Compound, Space group, Case, Theory, Remark, Result
GeAs2, Pbam, -, rVV10, -, volume per atom 25.1 Å³ per atom
Ta3W2Mo3, Immm, -, EAM (force field), -, arithmetic mean of the Voigt and Reuss shear moduli 102.7 GPa; Young's modulus (Voigt–Reuss–Hill average) 269.1 GPa; Poisson's ratio (Hill) 0.310; longitudinal acoustic velocity (polycrystalline average) 4.978 km s⁻¹; aggregate shear-wave velocity VS 2.610 km s⁻¹; elastic Debye temperature θD 341.4 K
ordered W1.5Mo1.5Al, R32, "neutral W vacancy, 32-atom supercell, referenced to the pure elements", DFT-PBEsol, -, formation enthalpy 3.51 eV
WOI3, P42/mnm, "neutral O self-interstitial, 40-atom supercell, referenced to the pure elements", r²SCAN+rVV10, -, formation enthalpy -1.39 eV
YbZnPb(10-10), P63mc, 8.1 Å thick film, DFT (LDA), -, workfunction 4.32 eV
La2Ir, P-3m1, "neutral La self-interstitial, supercell of 27 atoms, under lanthanum-rich conditions", SevenNet-0 (machine-learned potential), -, formation enthalpy 0.25 eV
Hf5NbRu4(1 1 0), P4/mmm, 9.1 Å thick film, DFT-HSE06, -, average DOS within approximately ±0.2 eV of the Fermi level 0.461 states/eV per atom
Ti2NbIn(1 1 0), Fm-3m, 6.9 Å thick film, DFT (LDA), -, average DOS within approximately ±0.2 eV of the Fermi level 1.542 states/eV per atom
Mg2InAsN4, Pmn21, -, DFT (LDA), doubtful: it includes the strain energy of another functional's geometry, formation energy -0.62 eV/atom
Al5PSb4, I-4, -, DFT-HSE06, doubtful, electron effective mass 0.33 m_e
Hf2ZrSnSeS7, P1, -, r²SCAN+rVV10, -, mean bond length at the S site for 3-fold coordination 2.559 angstrom
Hf2V2C3, C2/m, "Zr substituting for Hf, 1 in 10", DFT-PBEsol, -, average DOS within approximately ±0.4 eV of the Fermi level 0.411 states/eV per atom